DFT results

According to DFT (r2SCAN), tetragonal MnRhZnSn in I4̄m2, no. 119 has a density of 8.93 g/cm^3, an energy relative to the most stable decomposition products of 138 meV per atom, an E_coh of 3.55 eV/atom and a N(E_F) of 0.29 per eV per atom.
At the DFT (r2SCAN) level, tetragonal GeSi₂N₄ in I4̄2d, no. 122 shows a density of 4.34 g/cm^3, an energy relative to the most stable decomposition products of 81 meV per atom and an E_coh of 5.43 eV/atom.
According to HSE06+D3, tetragonal Ba₂AsF in I4̄2d, no. 122 has a computed E_g (direct) of 1.39 eV, a computed E_gap with SO coupling of 1.29 eV, a density of 5.22 g/cm^3 and an energy relative to the most stable decomposition products of 207 meV per atom.
According to r2SCAN+rVV10, hexagonal Sr₂N (strontium subnitride) in P6₃mc, no. 186 has a computed electronic band gap of 0.0 eV.
According to hybrid DFT (HSE06), Rb2MgSb4O12 in R-3 has a computed electronic band gap of 4.3 eV.
At the DFT (r2SCAN) level, ScTaMnFeSi2 in Pmc21 shows a magnetization M of 0.8 μB per atom.
At the DFT (r2SCAN) level, tetragonal ZrTc₄Ge₂ in P4₂/mnm, no. 136 shows an energy relative to the most stable decomposition products of 20 meV per atom and a N(E_F) of 0.53 per eV per atom.
According to r2SCAN+rVV10, tetragonal ScSbO₄ in P4̄2₁m, no. 113 has a magnetization M of 0.0 μB per atom.